Formula; Symmetry; System; Method; Remark; Result
Ga3InP3Sb; P3m1, trigonal; biaxially strained by -0.8% in the (11-20) plane; optPBE-vdW; -; "E_strained − E_unstrained 1.243 meV atom⁻¹; avg. in-plane stress (+ = tension) -0.984 GPa"
Zn2CdMgS4; I-42m, tetragonal; -; r2SCAN; without LO-TO splitting; highest Γ-point phonon frequency 372 cm^-1
Co4S3OCl4; P3m1, trigonal; -; HSE06; -; "calculated direct band gap 2.592 eV; hole effective mass (harmonic mean over directions) 1.758 m_e"
Al2GaInN4; C2/m, monoclinic; under 5 GPa; evGW@r²SCAN; -; calculated bandgap 3.83 eV